Simulation summary

formula & space group & case & theory & remark & result \\
\hline
MnRu$_2$As(110) & Fm$\bar{3}$m, cubic & 6.3 Å thick film & r2SCAN & - & work function 4.40 eV \\
TiRuRhZn(110) & F$\bar{4}$3m, cubic & 8.5 Å thick film & PBEsol & - & mean density of states in a window of roughly ±0.2 eV centred on E$_F$ 0.632 states/eV per atom \\
ZrIrGa$_2$ & Cmcm, orthorhombic & - & PET-OMAD-S (machine-learned potential) & - & volume per atom 16.3 Å³ per atom \\
ScGe(101) & I4$_1$/amd, tetragonal & 7.6 Å thick film & HSE06 & doubtful: it includes the strain energy of another functional's geometry & E$_{surf}$ 1.42 J/m^2 \\
YCo$_2$Si$_2$(100) & I4/mmm, tetragonal & 5.7 Å thick film & MS-B86bl & - & mean density of states in a window of roughly ±0.2 eV centred on E$_F$ 0.806 states/eV per atom \\
Pt$_5$ZnAs & P4/mmm, tetragonal & - & r2SCAN & - & mean density of states in a window of roughly ±0.4 eV centred on E$_F$ 0.434 states/eV per atom \\
Rb$_2$CaBr$_4$ & C2/m, monoclinic & - & r2SCAN & - & conduction-band effective mass 0.38 m0 \\
Pb$_3$S$_2$Se(100) & Immm, orthorhombic & 6.3 Å thick film & LAK & - & work function 4.35 eV \\
HfFeIrGa & F$\bar{4}$3m, cubic & Os dopant on an Ir site (OsIr), 1 in every 8 substituted & r2SCAN & - & lattice parameter a 6.150 Å; ⟨d⟩ from the doped site to its 8 NNs 2.645 Å; volumetric strain based on volume per atom 0.074 % \\
Pb$_4$SnSTe$_4$ & Cm, monoclinic & Bi dopant on a Te site (BiTe) (site 4 of 4), 1 in every 12 substituted & vdW-DF2 & - & substitution energy 1.50 eV \\
CaMg3C6 & Pm & - & PBEsol & - & v$_L$ (polycrystal) 7.361 km/s; polycrystalline shear wave velocity 3.600 km/s; elastic Debye temperature θ$_D$ 505.6 K \\
In3Ga3Al2P8 & P-4 & neutral P-on-Ga antisite (site 2 of 2), 32-atom cell, from the pure elements & r2SCAN & - & defect formation enthalpy ΔH$_f$ 2.96 eV \\
Cd3SSeTe(100) surface & Imm2 & 4.4 Å thick film & PBEsol & - & E$_{surf}$ 0.28 J/m^2 \\
Ba$_3$Ga$_2$(110) & C2/c, monoclinic & 18.4 Å thick film & r2SCAN+SOC & - & mean density of states in a window of roughly ±0.2 eV centred on E$_F$ 0.705 states/eV per atom \\
ordered GaTe$_{0.25}$S$_{0.75}$ & P3m1, trigonal & neutral Te on the Ga site (TeGa) (site 4 of 4), calculated in a cell of 32 atoms & rVV10 & - & net spin magnetisation per cell 0.984 Bohr magnetons; maximum local spin moment 0.176 Bohr magnetons \\
L12 MnNi$_3$ & Pm$\bar{3}$m, cubic & Sn dopant on a Ni site (SnNi), 1 in every 24 substituted & PET-OMat-S (machine-learned potential) & - & substitution energy 0.03 eV \\
Yb2Si2O7 & C2/m & N substituting for O (site 1 of 3), 14.3% N & vdW-DF2 & - & mean density of states in a window of roughly ±0.4 eV centred on E$_F$ 0.462 states/eV per atom \\
Sc$_5$Al$_3$(110) & P4/mmm, tetragonal & 4.4 Å thick film & r2SCAN & - & avg. NN distance r$_{NN}$ 2.855 Å; film thickness (nucleus to nucleus) 2.708 Å; minimum nearest-neighbour distance 2.827 Å \\
TlNiO$_3$(001) & Pnma, orthorhombic & 5.2 Å thick film & r2SCAN & - & avg. NN distance r$_{NN}$ 1.945 Å; film thickness (nucleus to nucleus) 4.355 Å; minimum nearest-neighbour distance 1.839 Å \\
SrBeAsH & P3m1 & (11-20) surface, 9.9 Å film & HSE06 & - & film thickness (nucleus to nucleus) 9.926 Å; minimum nearest-neighbour distance 1.423 Å \\
fergusonite LuTaO$_4$ & C2/c, monoclinic & Au dopant on a Ta site (AuTa), 1 in every 4 substituted & DD-RSH-CAM & - & calculated maximum bandgap in the neighbourhood of the Fermi energy 4.499 eV; calculated energy gap between occupied and unoccupied states 4.499 eV \\
PdAgZn$_2$(110) & P4/mmm, tetragonal & 4.0 Å thick film & PBEsol & - & E$_{surf}$ 1.29 J/m^2 \\
ScSbTe$_3$ & Pnma, orthorhombic & - & PET-OMat-S (machine-learned potential) & without LO-TO splitting & ω$_{max}$(Γ) 238 cm-1 \\
HfFe4Al8 & I4/mmm & Pb substituting for Al (12-fold site), 1 in 32 & BEEF-vdW & doubtful: it includes the strain energy of another functional's geometry & substitution energy 3.03 eV \\
Y2CuAgSe4 & Pm & - & PET-OMat-S (machine-learned potential) & - & volume per atom 24.9 Å³ per atom \\
Sr$_2$ScIr$_4$Ge$_3$ & P$\bar{4}$m2, tetragonal & In dopant on a Ge site (InGe) (4-fold site), 1 in every 12 substituted & HSE06 & - & substitution energy -0.47 eV \\
Pd3AuTe8 & C2/m & neutral tellurium vacancy (site 3 of 3), 36-atom supercell, referenced to the pure elements & HSE06 & doubtful: it includes the strain energy of another functional's geometry & defect formation enthalpy ΔH$_f$ 0.80 eV \\
B20 NiSi & - & Ir dopant on a Si site (IrSi), 1 in every 16 substituted & HSE06 & doubtful: it includes the strain energy of another functional's geometry & substitution energy -1.73 eV \\
La$_2$IrAu$_3$Al$_4$ & P$\bar{4}$m2, tetragonal & neutral Al on the Au site (AlAu) (5-fold site), 30-atom supercell, referenced to the pure elements & PBEsol & - & defect formation enthalpy ΔH$_f$ 1.10 eV \\
Sc$_4$AgZnGa$_2$ & R$\bar{3}$m, rhombohedral & Ti dopant on a Sc site (TiSc) (8-fold site), 1 in every 16 substituted & PBEsol & doubtful & net spin magnetisation per cell 1.605 Bohr magnetons \\
Mo$_2$CrPtN & P4/mmm, tetragonal & - & r2SCAN & doubtful & mean density of states in a window of roughly ±0.4 eV centred on E$_F$ 0.730 states/eV per atom; spin polarization near the Fermi level 0.04 %; maximum local spin moment 2.156 Bohr magnetons \\
Ca$_2$Ag & I4/mcm, tetragonal & - & PBEsol & - & volume per atom 29.7 Å³ per atom \\